First-principles data

Ga2GeTe2 (space group R3m, #160), temperature: 300 by derived from AMSET without the carriers' screening of phonons (r2SCAN's bands fitted to HSE06's, with spin-orbit coupling), and from the phonons' Boltzmann equation (r2SCAN+rVV10) -> maximum n-type thermoelectric figure of merit at 600 K (κL scaled from 300 K) 0.3